r2SCAN + a Boltzmann size-effect model run on D022-TiGa3 [I4/mmm], (101) top surface, current along [010], single crystal with fully diffuse surfaces (remark: not checked against measurements; its bulk resistivity comes from a calculation that missed its lab check) finished: resistivity at 295 K for a film thickness of 5 nm = 30.4 uOhm cm, resistivity at 295 K for a film thickness of 10 nm = 21.2 uOhm cm, resistivity at 295 K for a film thickness of 20 nm = 16.1 uOhm cm
r2SCAN + a Boltzmann size-effect model run on rock-salt LuS [Fm-3m, no. 225], (111) surface orientation, [10-1] transport direction, no grain boundaries, purely diffuse surface scattering (remark: not checked against measurements; its bulk resistivity comes from a calculation that missed its lab check; the phonons aren't converged) finished: resistivity at 295 K for a film thickness of 5 nm = 36.9 uOhm cm, resistivity at 295 K for a film thickness of 10 nm = 31.1 uOhm cm, resistivity at 295 K for a film thickness of 20 nm = 28.5 uOhm cm
r2SCAN + a Boltzmann size-effect model run on HfNi2Si2 [I4/mmm], (110) top surface, current in that plane and perpendicular to [1-10], single crystal with fully diffuse surfaces (remark: not checked against measurements; its bulk resistivity comes from a calculation that missed its lab check) finished: resistivity at 295 K for a film thickness of 5 nm = 15.3 uOhm cm, resistivity at 295 K for a film thickness of 10 nm = 11.8 uOhm cm, resistivity at 295 K for a film thickness of 20 nm = 9.93 uOhm cm
r2SCAN + a Boltzmann size-effect model run on Ag1 Ca1 [Cmcm, no. 63], (010) single crystal, in-plane transport perpendicular to [100], fully diffuse surface scattering (p = 0) (remark: not checked against measurements; its bulk resistivity comes from a calculation that missed its lab check) finished: resistivity at 295 K for a film thickness of 5 nm = 15.9 uOhm cm, resistivity at 295 K for a film thickness of 10 nm = 12.1 uOhm cm, resistivity at 295 K for a film thickness of 20 nm = 9.94 uOhm cm